When NiRb$_{2}$F$_{5}$ (P4/mmm) is calculated with r2SCANh, the calculated largest energy gap near the Fermi level is 1.908 eV, the calculated E$_{gap}$ (HOMO-LUMO) is 1.908 eV and the largest on-site spin moment is 0.944 Bohr magnetons.
When ordered ZrSe$_{0.25}$S$_{1.75}$ (R3m) is calculated with PET-OMAD-S (machine-learned potential), the ΔH$_{f}$ is -1.6 eV/atom.
When alpha-As2Te3 (C2/m) is calculated with rVV10+SOC, the calculated E$_{gap}$ (HOMO-LUMO) is 0.115 eV.
We ran PBEsol+DMFT on Al$_{3}$RhHf$_{2}$ (R$\bar{3}$m) and found that its largest persistent d-electron local moment in the paramagnet is 0.059 Bohr magnetons and its maximum instantaneous local moment of a d shell is 1.183 Bohr magnetons.
We ran PBEsol on a neutral vacancy on the strontium sublattice (site 2 of 2) in SrAs (P$\bar{6}$m2) (32-atom supercell, As-rich conditions) and found that its ΔE$_{f}$ is 2.1 eV.
When GaPdF$_{6}$ (P$\bar{1}$) is calculated with PBEsol+DMFT, the largest persistent d-electron local moment in the paramagnet is 0.898 Bohr magnetons and the maximum instantaneous local moment of a d shell is 1.155 Bohr magnetons.
We ran EV93 on the (101) surface of Au4Cu (I4/mmm) (11.3 Å film) and found that its D(E) averaged from about 0.2 eV below to about 0.2 eV above E$_{F}$ is 0.296 states/eV per atom.
We ran r2SCAN on a nickel-on-cobalt substitution in ZnCo$_{2}$Ge (P4/mmm) (1 in every 16 substituted) and found that its spin polarisation in the vicinity of the Fermi level is 5.37 %, its total magnetization of the cell is 8.721 Bohr magnetons and its largest on-site spin moment is 0.826 Bohr magnetons.
We ran r2SCAN+SOC on Au$_{8}$Ni$_{4}$Ca (C2/m) and found that its D(E) averaged from about 0.4 eV below to about 0.4 eV above E$_{F}$ is 0.739 states/eV per atom.
We ran SCAN on a neutral bismuth-on-tantalum antisite in bismuth orthotantalate (Pnc2) (24-atom simulation cell, with respect to the elemental phases) (remark: doubtful: it includes the strain energy of another functional's geometry) and found that its ΔE$_{f}$ is 8.1 eV.
When an aluminum-on-gallium substitution (next to 8 Ta) in Ga$_{5}$Ta$_{6}$ (P6$_{3}$/mmc) (1 in every 20 substituted) is calculated with HSE06, the ΔE$_{sub}$ is 0.1 eV.
When the (001) surface of CsZnBr3 (C2/m) (5.8 Å film) is calculated with HSEsol, the ionization energy is 7.4 eV.
When ordered PbSn$_{2}$S$_{1.5}$Se$_{1.5}$ (P2/m) is calculated with LDA (remark: doubtful: it includes the strain energy of another functional's geometry), the ΔH$_{f}$ is -0.4 eV/atom.
We ran vdW-DF-cx on the (100) surface of NbSi2C3 (Imm2) (9.4 Å film) and found that its E$_{vac}$ − E$_{F}$ is 4.3 eV.
When TlEr (Pm$\bar{3}$m) is calculated with r2SCAN, the D(E) averaged from about 0.2 eV below to about 0.2 eV above E$_{F}$ is 3.667 states/eV per atom, the avg. Fermi velocity v$_{F}$ is 1.197 10⁵ m/s, the spin polarisation in the vicinity of the Fermi level is -82.73 % and the largest on-site spin moment is 2.697 Bohr magnetons.
When a sodium-on-titanium substitution in h-Al$_{2}$Ti (1 in every 12 substituted) is calculated with PBEsol, the ΔE$_{sub}$ is 2.5 eV.
When a lanthanum-on-calcium substitution in IrCa$_{6}$Sr$_{2}$ (Fm$\bar{3}$m) (1 in every 24 substituted) is calculated with r2SCAN, the ΔE$_{sub}$ is -0.3 eV.
When a lanthanum-on-niobium substitution in Nb$_{3}$Se$_{4}$ (P6$_{3}$/m) (1 in every 12 substituted) is calculated with N12, the D(E) averaged from about 0.4 eV below to about 0.4 eV above E$_{F}$ is 0.437 states/eV per atom.
We ran MS-PBEl on a slab model of the (001) surface of Sc$_{2}$Ti$_{2}$CBi$_{2}$ (ca. 15 Å thick, in the ordered crystal's own setting, outermost Sc sites occupied by Hf) and found that its D(E) averaged from about 0.2 eV below to about 0.2 eV above E$_{F}$ is 0.653 states/eV per atom.
We ran r2SCAN+SOC on the (010) surface of Au4Cu5Zn (C2/m) (7.7 Å film) and found that its D(E) averaged from about 0.2 eV below to about 0.2 eV above E$_{F}$ is 0.304 states/eV per atom.
When an aluminum-on-germanium substitution in Cr$_{3}$Ge (Pm$\bar{3}$n) (1 in every 8 substituted) is calculated with HSE06, the D(E) averaged from about 0.4 eV below to about 0.4 eV above E$_{F}$ is 0.524 states/eV per atom.
When a neutral tin-on-rhodium antisite (site 2 of 3) in BiSn$_{3}$Rh$_{4}$Sr$_{2}$ (P$\bar{4}$m2) (supercell size: 30 atoms) is calculated with HSE06, the D(E) averaged from about 0.4 eV below to about 0.4 eV above E$_{F}$ is 0.440 states/eV per atom.
We ran r2SCAN on an iron-on-platinum substitution in moncheite (platinum ditelluride) (1 in every 9 substituted) and found that its D(E) averaged from about 0.4 eV below to about 0.4 eV above E$_{F}$ is 0.340 states/eV per atom.
When W$_{4}$Bi$_{2}$AgNaO$_{16}$ (Cm) is calculated with PBEsol, the ΔE$_{mix}$ vs. C2/m AgBiW$_{2}$O$_{8}$ and C2/m NaBiW$_{2}$O$_{8}$ is 0.890 meV atom⁻¹.
We ran PBEsol on a tantalum-on-titanium substitution in AlPtCoTi (I$\bar{4}$m2) (1 in every 8 substituted) (remark: doubtful: the average over energy may be far from the value at the Fermi level itself, and can even change the other way) and found that its D(E) averaged from about 0.4 eV below to about 0.4 eV above E$_{F}$ is 0.723 states/eV per atom.
We ran rMS-RPBEl on Ga$_{2}$SbS$_{4}$(1 0 0) surface (I4/m) (7.2-Å-thick slab) and found that its D(E) averaged from about 0.2 eV below to about 0.2 eV above E$_{F}$ is 0.701 states/eV per atom.
When Ag$_{4}$Au(1 1 0) surface (I4/mmm) (8.1-Å-thick slab) is calculated with PBEsol, the E$_{vac}$ − E$_{F}$ is 4.4 eV.
When a neutral vacancy on the oxygen sublattice (next to 1 Fe) in Fe$_{2}$BiScO$_{6}$ (Amm2) (supercell size: 30 atoms) is calculated with r2SCAN+rVV10 (remark: not the ground state), the calculated E$_{gap}$ (HOMO-LUMO) is 0.153 eV.
When the (010) surface of Co2AgCu2Al5 (Cm) (8.0 Å film) is calculated with PBEsol, the D(E) averaged from about 0.2 eV below to about 0.2 eV above E$_{F}$ is 0.489 states/eV per atom.
We ran optB88-vdW on TiSn3S5Se3 (P1) (remark: doubtful: the average over energy may be far from the value at the Fermi level itself, and can even change the other way) and found that its D(E) averaged from about 0.4 eV below to about 0.4 eV above E$_{F}$ is 0.284 states/eV per atom.
When neutral boron in an interstitial position in SnAuPt$_{6}$ (P4/mmm) (32-atom simulation cell, with respect to the elemental phases) is calculated with MS1 (remark: doubtful: it includes the strain energy of another functional's geometry), the ΔE$_{f}$ is -0.8 eV.
When the (100) surface of NaLiTe (P4/nmm) (9.0 Å film) is calculated with rMS-RPBEl, the calculated bandgap energy is 2.6 eV.